Simulation summary

Task: estimate the r2SCAN result for chalcopyrite beryllium silicon nitride.
Answer: electronic permittivity by r2SCAN 4.29